Calculations on ZnHg2SSe2 in P3m1 with PET-OMat-S (machine-learned potential) (remark: without LO-TO splitting) yield a highest zone-center phonon of 184 cm⁻¹.
Calculations on Ga8Pb in I4/mmm with SevenNet-l3i5 (machine-learned potential) (remark: without LO-TO splitting) yield a highest zone-center phonon of 111 cm⁻¹.
With MACE-MPA-0 (machine-learned potential), we obtain for HfSn3S4Te4 in C2 (remark: without LO-TO splitting) a highest zone-center phonon of 296 cm⁻¹.
With PET-OMat-S (machine-learned potential), we obtain for Cs2LiCoI6 in P-3m1 (remark: without LO-TO splitting) a highest zone-center phonon of 237 cm⁻¹.
With HSEsol, we obtain for LaPt2Ga2 in P4/nmm (remark: without LO-TO splitting) a highest zone-center phonon of 235 cm⁻¹.
With PET-OMat-S (machine-learned potential), we obtain for InBSbAs in Pmm2 (remark: without LO-TO splitting) a highest zone-center phonon of 513 cm⁻¹.
With MACE-MPA-0 (machine-learned potential), we obtain for Ru3Al2Si in Cmmm (remark: without LO-TO splitting) a highest zone-center phonon of 341 cm⁻¹.
With PET-OMat-S (machine-learned potential), we obtain for Ca2PdZn2 in Immm (remark: without LO-TO splitting) a highest zone-center phonon of 207 cm⁻¹.
Calculations on La2PdNiBi2 in P-6m2 with PET-OMat-S (machine-learned potential) (remark: without LO-TO splitting) yield a highest zone-center phonon of 170 cm⁻¹.
With SevenNet-l3i5+D3(BJ) (machine-learned potential), we obtain for C20H10I8O4 in P-1 (remark: without LO-TO splitting) a highest zone-center phonon of 3180 cm⁻¹.
Calculations on bromoform (CHBr3) in P63 (at p = 3 GPa) with DFT-LDA (remark: without LO-TO splitting) yield a highest zone-center phonon of 3129 cm⁻¹.
With SevenNet-0 (machine-learned potential), we obtain for BaCu2AlS4 in I-42m (remark: without LO-TO splitting) a highest zone-center phonon of 429 cm⁻¹.